Computed values

Q: What does r2SCAN+rVV10 give for La4SbTe3 (space group I4/mmm)?
A: The density of states at the Fermi energy is 0.55 per eV per atom.

Task: estimate the r2SCAN+rVV10 result for RbIn3S5 (space group P2/m).
Answer: V/N 24.5 A^3/atom

Q: What does r2SCAN+U+rVV10 give for potassium tetrachlorochromate(II) (space group I4/mmm)?
A: The Cr local moment is 3.50 μ_B.

Task: estimate the hybrid DFT (HSE06) result for BeCdSn$_{2}$P$_{4}$ (space group I$\bar{4}$).
Answer: calculated band gap E$_{g}$ 1.59 eV